We ran DFT-r2SCAN on Y<sub>2</sub>Ta<sub>2</sub>Co<sub>15</sub> (R-3m) and found that its V/N is 13.2 Å³ per atom. We ran an optimally tuned hybrid on (NH<sub>4</sub>)<sub>2</sub>B<sub>4</sub>O<sub>7</sub> (Fdd2) and found that its calculated band gap is 8.42 eV. We ran r²SCAN+rVV10 on CsCuThSe<sub>3</sub> (Cmcm) and found that its calculated band gap is 1.93 eV. When KFe<sub>3</sub>O<sub>6</sub> (P6<sub>3</sub>22) is calculated with r²SCAN+U, the V/N is 14.5 Å³ per atom. We ran PBEsol+DMFT at 600 K with a fixed double counting on Sr<sub>3</sub>MnN<sub>3</sub> (P6<sub>3</sub>/m) (double counting: fixed, kelvin: 600) and found that its share of the density of states projected onto magnetic ions at the poorer gap edge in dynamical mean-field theory (0 if there is no gap or a wide band sets it) is 0.0 %. When ordered Ca<sub>3</sub>W<sub>0.5</sub>Mo<sub>0.5</sub>O<sub>6</sub> (R3) is calculated with DFT-HSE06, the calculated minimum vertical gap between the valence and conduction bands is 4.23 eV. We ran DFT-r2SCAN on NbV6Ge6 (P6/mmm) and found that its mass density is 7.18 g cm⁻³, its atomization energy per atom is 4.83 eV per atom and its density of states at the Fermi level is 0.574 per eV per atom. When LiNiFeO<sub>4</sub> (C2/m) is calculated with DFT-r2SCAN, the formation enthalpy is -1.50 eV per atom. When ErPdSn (P-62m) is calculated with DFT-PBE (remark: 4f moments left out), the magnetization M is 0.00 μB per atom. We ran r²SCAN+U+V on Fe2VF6 (P42/mnm) (element: V) and found that its average U value from linear response theory with r²SCAN is 5.87 eV and its mean extended Hubbard parameter V for metal–ligand pairs (r2SCAN, linear response) is 1.50 eV. When ordered LiSr<sub>0.5</sub>Ca<sub>0.5</sub>F<sub>3</sub> (R3) is calculated with DFT-HSE06, the magnetization M is 0.00 μB per atom. When cubic KMnF<sub>3</sub> is calculated with DFT-r2SCAN, the magnetization M is 0.00 μB per atom. We ran DFT-r2SCAN on Na<sub>3</sub>Ru<sub>4</sub>O<sub>12</sub> (R-3m) and found that its largest atom-resolved magnetic moment is 1.34 μB, its magnetic polarization J is 0.23 T, its magnitude of the spin polarization at the Fermi level is 56 % and its energy by which FM order is favored over the best competing order is -90 meV per magnetic atom. When RbKC2 (Pnma) is calculated with DFT-r2SCAN, the V/N is 25.3 Å³ per atom. We ran DFT-r2SCAN on YFe<sub>4</sub>Si<sub>4</sub> (P4/nmm) (NM calculation) and found that its mass density is 6.19 g cm⁻³, its atomization energy per atom is 5.01 eV per atom and its density of states at the Fermi level is 0.548 per eV per atom. We ran r²SCAN+U on Rb2FePdF6 (I4/mmm) and found that its formation enthalpy is -2.47 eV per atom. We ran r²SCAN+U on Co<sub>2</sub>Sc<sub>3</sub>F<sub>15</sub> (P2/m) and found that its mass density is 2.80 g cm⁻³ and its E<sub>hull</sub> (compound itself excluded from the hull) is 24 meV per atom. When NaLiBa2F6 (P4/mbm) is calculated with DFT-HSE06, the calculated band gap is 8.55 eV. When CsBrO<sub>3</sub> (R3m) is calculated with r²SCAN0, the magnetization M is 0.00 μB per atom. When Fe<sub>3</sub>Ti<sub>4</sub>O<sub>13</sub> (Cm) is calculated with r²SCAN+U, the V/N is 11.4 Å³ per atom. We ran r²SCAN+U on Li3ZnF5 (I41) (no spin) and found that its mass density is 3.42 g cm⁻³. We ran DFT-r2SCAN on NbAu<sub>5</sub>Ga<sub>2</sub> (Pmc2<sub>1</sub>) (NM calculation) and found that its B<sub>0</sub> is 127 GPa. We ran RPBE against the same mixture on SrAlO(BO<sub>3</sub>) (P2<sub>1</sub>2<sub>1</sub>2<sub>1</sub>) (compare: mixture) and found that its RPBE energy relative to the mixture of competing phases is 6 meV per atom. When Mn<sub>3</sub>FeSi<sub>6</sub> (P2) is calculated with DFT-r2SCAN, the mass density is 5.14 g cm⁻³, the E<sub>hull</sub> (compound itself excluded from the hull) is 175 meV per atom, the atomization energy per atom is 4.35 eV per atom and the density of states at the Fermi level is 0.23 per eV per atom.